According to r²SCAN+rVV10, monoclinic Ta2IrS6 (No. 12) has an electric field gradient (EFG) Vzz at iridium nuclei of 38.4 ×10²¹ V/m², a ηQ(Ir) of 0.45, a magnitude of the Ir quadrupole coupling constant of 758 MHz and a highest ν_NQR(Ir) of 392 MHz.

At the r²SCAN+rVV10 level, triclinic IrTe8I5 (No. 2) shows an electric field gradient (EFG) Vzz at iridium nuclei of 3.99 ×10²¹ V/m², a ηQ(Ir) of 0.67, a magnitude of the Ir quadrupole coupling constant of 78.7 MHz and a highest ν_NQR(Ir) of 42.2 MHz.

According to r²SCAN+rVV10, tetragonal Tl2OsCl6 (No. 139) has an electric field gradient (EFG) Vzz at osmium nuclei of 33.1 ×10²¹ V/m², a ηQ(Os) of 0.00, a magnitude of the Os quadrupole coupling constant of 687 MHz and a highest ν_NQR(Os) of 344 MHz.

According to r²SCAN, edgarbaileyite (Hg6Si2O7) has an electric field gradient (EFG) Vzz at silicon nuclei of 1.45 ×10²¹ V/m².

At the r²SCAN level, orthorhombic YAuAl2 (No. 63) shows an electric field gradient (EFG) Vzz at gold nuclei of 10.9 ×10²¹ V/m², a ηQ(Au) of 0.60, a magnitude of the Au quadrupole coupling constant of 144 MHz and a highest ν_NQR(Au) of 76.3 MHz.

According to r²SCAN, Hf5Co4Pt (P4/mmm) has an electric field gradient (EFG) Vzz at platinum nuclei of -15.3 ×10²¹ V/m² and a ηQ(Pt) of 0.00.

At the r²SCAN level, PtAuGa4 (P4/mmm) shows an electric field gradient (EFG) Vzz at platinum nuclei of 2.02 ×10²¹ V/m², a ηQ(Pt) of 0.00, an electric field gradient (EFG) Vzz at gold nuclei of -3.58 ×10²¹ V/m², a ηQ(Au) of 0.00, a magnitude of the Au quadrupole coupling constant of 47.3 MHz and a highest ν_NQR(Au) of 23.6 MHz.

At the r²SCAN level, tetragonal La2HfPt3Ge4 (No. 115) shows an electric field gradient (EFG) Vzz at hafnium nuclei of 2.06 ×10²¹ V/m².

At the r²SCAN level, tetragonal Sr2RhPt3Sn4 (No. 115) shows an electric field gradient (EFG) Vzz at rhodium nuclei of 0.96 ×10²¹ V/m².

At the r²SCAN level, tetragonal V4Rh5Pt4 (No. 87) shows an electric field gradient (EFG) Vzz at platinum nuclei of -6.14 ×10²¹ V/m² and a ηQ(Pt) of 0.75.

According to r²SCAN, VIrGe (P-6m2) has an electric field gradient (EFG) Vzz at iridium nuclei of 9.09 ×10²¹ V/m² and a ηQ(Ir) of 0.00.

According to r²SCAN+rVV10, trigonal CsHgRhCl6 (No. 149) has an electric field gradient (EFG) Vzz at mercury nuclei of 8.69 ×10²¹ V/m² and a ηQ(Hg) of 0.00.